Calculated properties

HfIr on amorphous HfO2 was studied in r2SCAN meta-GGA (remark: a learned potential made the glass; this method failed a lab check: effective work function on HfO₂), where its effective work function equals 3.795 eV.

Cu as an interstitial at the interface of Ge on Si(001) (1.69×10¹⁴ per cm²) was studied in r2SCAN meta-GGA (remark: another sort of site lies lower), where its energy relative to the main interface site (as an interstitial, in the interior of Si) equals -0.03 eV, its energy relative to the main interface site (as an interstitial, in the interface) equals 0.00 eV, its energy relative to the main interface site (in place of Ge, in the second atomic layer of Ge) equals -0.39 eV, its energy relative to the main interface site (as an interstitial, in the interior of Ge) equals 0.54 eV and its energy relative to the main interface site (in place of Ge, in the interior of Ge) equals -0.54 eV.

platinum disulfide/ZrSeS bilayer was studied in r2SCAN+rVV10 with HSE06 band edges (remark: this method failed a lab check: barrier for holes), where its hole barrier from the lower sheet into the upper equals 0.654 eV.

nickel germanide (001) on hexagonal niobium nitride (10-10) was studied in r2SCAN+rVV10, where its work of separation equals 2.02 J/m², its shortest distance across equals 1.92 Å and its contact potential equals -1.03 eV.